| Formula | System | Theory | Remark | Result |
|---|---|---|---|---|
| an extra Hf atom in amorphous WSi2 | relaxed from the largest voids, mean over sites | r²SCAN | this method missed its lab check; a learned potential made the glass; single hops understate the barrier to diffusion | barrier of the easiest single hop 1.62 eV; solution energy at the easiest hop's saddle (against bulk Hf) 0.39 eV |
| P atom dissolved interstitially in amorphous Ru70Ta30 | starting positions at the largest voids, after relaxation, mean over sites | RPBE on r2SCAN geometries | the same calculation in r2SCAN missed its lab check; a learned potential made the glass; single hops understate the barrier to diffusion | barrier of the easiest single hop 1.07 eV |
| Zn atom dissolved interstitially in amorphous Ru46W28N26 | starting positions at the largest voids, after relaxation, mean over sites | RPBE on r2SCAN geometries | the same calculation in r2SCAN missed its lab check; a learned potential made the glass; the glass settled further at some sites; single hops understate the barrier to diffusion | barrier of the easiest single hop 1.20 eV |
| B atom dissolved interstitially in amorphous Ta4N | starting positions at the largest voids, after relaxation, mean over sites | PBEsol on r2SCAN geometries | the same calculation in r2SCAN missed its lab check; a learned potential made the glass; single hops understate the barrier to diffusion | barrier of the easiest single hop 1.71 eV; solution energy at the easiest hop's saddle (against bulk B) 0.42 eV |